Simulation summary

SnGaRu2Sc4 (R-3m, no. 166) | HSE06 hybrid DFT | density of states within about 0.4 eV of the Fermi level: 0.391 states/eV per atom
Cu3Au-type InNi3 | AM05 | density of states within about 0.4 eV of the Fermi level: 1.179 states/eV per atom | spin polarisation near the Fermi level: -27.51 % | largest spin moment on one atom: 0.241 μB
Nb2TiSb (P42/mmc, no. 131), neutral Sb-on-Ti antisite (Sb_Ti), cell size N_atoms = 32 | HSE06 hybrid DFT | density of states within about 0.4 eV of the Fermi level: 0.628 states/eV per atom
In4Rh6NbTi (I4/mmm, no. 139) | r2SCAN meta-GGA | density of states within about 0.4 eV of the Fermi level: 0.669 states/eV per atom | shear modulus (Hill average): 42.61 GPa | Young's modulus (Hill average): 118.1 GPa | energy of mixing from TiRh3In2 and NbRh3In2 in the P4/mmm structure: 16.73 meV/atom | Poisson's ratio (Hill average): 0.386 | longitudinal speed of sound in a polycrystal: 4.709 km/s
Al3Ru2 (I4/mmm, no. 139), As dopant on an Al site (As_Al) (next to 6 Al and 8 Ru), dopant: As, 3.7% | SCAN+rVV10 | density of states within about 0.4 eV of the Fermi level: 0.251 states/eV per atom
HfLa4As5 (I4, no. 79), P dopant on an As site (P_As) (next to 2 Hf and 4 La), on 1 of 15 sublattice sites | HISS | density of states within about 0.4 eV of the Fermi level: 0.197 states/eV per atom
Cu2Ni3Co2 (I4mm, no. 107), neutral Ni-on-Cu antisite (Ni_Cu) (next to 8 Cu and 4 Ni), cell size N_atoms = 35 | r²SCAN+rVV10 | density of states within about 0.4 eV of the Fermi level: 0.827 states/eV per atom | spin polarisation near the Fermi level: -63.93 % | net spin moment of the cell: 28.9 μB | largest spin moment on one atom: 1.987 μB
Al6Ga2Ru (P31m, no. 157), neutral Ru-on-Al antisite (Ru_Al) (13-fold site), cell size N_atoms = 27 | r²SCAN-L | density of states within about 0.4 eV of the Fermi level: 0.356 states/eV per atom
TaTiC2 (P4mm, no. 99), Hf dopant on a Ta site (Hf_Ta) (site 3 of 3), on 1 of 12 sublattice sites | LAK | density of states within about 0.4 eV of the Fermi level: 0.253 states/eV per atom
Ti2Al (I4/mmm), Pb substituting for Al, 1 in 9 | HSE06 hybrid DFT | density of states within about 0.4 eV of the Fermi level: 0.584 states/eV per atom
CoNbZrSi2 (I-4m2, no. 119), Fe dopant on a Co site (Fe_Co), on 1 of 5 sublattice sites | GGA-PBEsol | density of states within about 0.4 eV of the Fermi level: 0.819 states/eV per atom | spin polarisation near the Fermi level: 2.03 % | net spin moment of the cell: 8.1 μB | largest spin moment on one atom: 1.774 μB
Nb2MoWS6Se2 (P1) | r²SCAN-L | density of states within about 0.4 eV of the Fermi level: 0.456 states/eV per atom
AgMgF4 (P21/c, no. 14), neutral Ag monovacancy (V_Ag), cell size N_atoms = 24 | r2SCAN meta-GGA (remark: doubtful: the average over energy may be far from the value at the Fermi level itself, and can even change the other way) | density of states within about 0.4 eV of the Fermi level: 0.246 states/eV per atom
HfZrAu2 (P4mm) | OFR2 | density of states within about 0.4 eV of the Fermi level: 0.507 states/eV per atom
TiAl2 (I41/amd) | DFT-LDA | density of states within about 0.4 eV of the Fermi level: 0.431 states/eV per atom
Mn2Ir9Rh (P4/mmm) | GGA-PBEsol | density of states within about 0.4 eV of the Fermi level: 0.980 states/eV per atom | spin polarisation near the Fermi level: 14.07 % | largest spin moment on one atom: 2.091 μB